Calculated properties

r²SCAN run on Mg2Si (Fm-3m) finished: lattice constant a = 6.328 Å, density = 2.011 g/cm³, mean distance to the nearest neighbour = 2.740 Å; vs lab value: a = 6.338 Å (cubic), density 1.95 g/cm³ (fluorite, calculated from lattice constant)
r²SCAN run on C3Hf5TaV (P3m1) finished: lattice constant a = 3.210 Å, lattice constant c = 18.00 Å, density = 11.99 g/cm³, mean distance to the nearest neighbour = 2.336 Å, shortest distance from C to its first shell of neighbours = 2.163 Å, longest distance from C to its first shell of neighbours = 2.325 Å